compound	system	functional	remark	change in adsorption energy from the clean surface (positive if weaker) [eV]
CHOH on EtCp-precovered Ir(211) (1.6 EtCp/nm²)	slab area 1.82 × 10⁻¹⁴ cm² per cell	optB88-vdW//rev-vdW-DF2	the same calculation in rev-vdW-DF2 missed its lab check on clean surfaces; the clean surface's cell may differ in width	-0.05